Y2NbIr4Si3 (space group P-4m2, no. 115); HISS; density of states within about 0.4 eV of the Fermi energy: 0.425 states/eV per atom
TaSn3S8 (space group P2/m, no. 10); optB88-vdW; density of states within about 0.4 eV of the Fermi energy: 0.172 states/eV per atom
Sr2Pd6Ga (space group C2/m, no. 12); LDA; density of states within about 0.4 eV of the Fermi energy: 0.397 states/eV per atom
BaAuCu (space group P-6m2, no. 187), Pt atom occupying an Au lattice site, on 1 of 8 sublattice sites; vdW-DF3-opt2 (remark: doubtful); density of states within about 0.4 eV of the Fermi energy: 0.380 states/eV per atom
InB5P3As3 (space group Cm); LDA; density of states within about 0.4 eV of the Fermi energy: 0.117 states/eV per atom
Hf3Cu2Zn3 (space group P-62m, no. 189), neutral Cu antisite on the Zn site, supercell of 24 atoms; OFR2; density of states within about 0.4 eV of the Fermi energy: 0.763 states/eV per atom
Mo3ReS6Te2 (space group Pmm2, no. 25), neutral interstitial Te, supercell of 24 atoms; LDA; density of states within about 0.4 eV of the Fermi energy: 0.212 states/eV per atom
D022 NbAl3 (space group I4/mmm); HSEsol; density of states within about 0.4 eV of the Fermi energy: 0.125 states/eV per atom
YB6 (space group Pm-3m, no. 221), Ru atom occupying an Y lattice site, on 1 of 8 sublattice sites; r2SCAN+SOC; density of states within about 0.4 eV of the Fermi energy: 0.112 states/eV per atom
ZrFe4Au (space group F-43m, no. 216), Al atom occupying a Fe lattice site, on 1 of 16 sublattice sites; OFR2; density of states within about 0.4 eV of the Fermi energy: 0.793 states/eV per atom; spin polarisation in the vicinity of the Fermi level: -38.71 %; total spin moment per cell: 31.06 μB; maximum atom-resolved spin moment: 2.335 μB
alpha′-Ag3In, Pd atom occupying an Ag lattice site, on 1 of 24 sublattice sites; HSE06 (remark: doubtful); density of states within about 0.4 eV of the Fermi energy: 0.283 states/eV per atom
1T-PtTe2, Co atom occupying a Pt lattice site, on 1 of 9 sublattice sites; AM05; density of states within about 0.4 eV of the Fermi energy: 0.371 states/eV per atom
Ir3Rh (space group P4/mmm, no. 123), neutral Ir vacancy (next to 12 Ir), supercell of 32 atoms; HSE06; density of states within about 0.4 eV of the Fermi energy: 0.791 states/eV per atom
hP16-WB3 (space group P6_3/mmc, no. 194), neutral interstitial W, supercell of 48 atoms; PBEsol; density of states within about 0.4 eV of the Fermi energy: 0.231 states/eV per atom
MgZn2Al2 (space group I4/mmm, no. 139), Ni atom occupying a Zn lattice site, on 1 of 10 sublattice sites; HSE06; density of states within about 0.4 eV of the Fermi energy: 0.284 states/eV per atom
V2NbTa2C5 (space group R-3m, no. 166); r2SCAN+SOC; density of states within about 0.4 eV of the Fermi energy: 0.409 states/eV per atom